DFT results

AlFeBi2O6 in R-3, rhombohedral, Co-on-Fe substitution (Co_Fe), 1 in 4; DFT-HSE06 (remark: not the ground state); calculated widest gap near the Fermi level: 2.159 eV; calculated gap between filled and empty levels: 2.159 eV; net spin moment of the cell: 19 μB; largest spin moment on one atom: 4.186 μB
Ti7CN6 in C2/m, neutral N vacancy (site 1 of 3), 42-atom cell; r2SCAN+D3(BJ)-ATM; density of states within about 0.4 eV of the Fermi level: 0.387 states/eV per atom
SnZnCu2S4 in I-42m, tetragonal; BLYP (remark: doubtful: the result may have an error that comes from the set-up or the analysis); calculated widest gap near the Fermi level: 0.420 eV
(11-20)-oriented LuLiTe2 surface in P-3m1, trigonal, 6.3 Å film; r2SCAN+D3(BJ)-ATM; ionization potential: 5.33 eV
Si3C in P-1, triclinic; DFT-r2SCAN; density of states within about 0.4 eV of the Fermi level: 0.190 states/eV per atom
Au2Nb in P6/mmm, hexagonal, Cd-on-Nb substitution (Cd_Nb), 1 in 9; HISS; density of states within about 0.4 eV of the Fermi level: 0.299 states/eV per atom
(100)-oriented AlZnCa6 surface in I4/mmm, tetragonal, 7.9 Å film; HSEsol (remark: doubtful: it includes the strain energy of another functional's geometry); surface energy: 0.61 J/m²
(110)-oriented GeTe2 surface in I-42d, tetragonal, 10.3 Å film; DFT-PBEsol; ionization potential: 5.06 eV
(100)-oriented Pt2CoW surface in I4/mmm, tetragonal, 7.5 Å film; PBEsol+DMFT; largest lasting moment of a d shell in the paramagnet: 1.345 μB; largest instantaneous moment of a d shell: 1.798 μB; mass enhancement of the quasiparticles: 2.015
marcasite-type RuN2, Cd-on-Ru substitution (Cd_Ru), 1 in 8; DFT-PBEsol; density of states within about 0.4 eV of the Fermi level: 0.396 states/eV per atom
BaSi2 in P6/mmm, W substituting for Si, 1 in 24; WC; density of states within about 0.4 eV of the Fermi level: 0.498 states/eV per atom
CoIn6Bi2 in P-62m, (10-10) surface, 20.7 Å film; r2SCAN+rVV10 (remark: doubtful); density of states within about 0.2 eV of the Fermi level: 0.502 states/eV per atom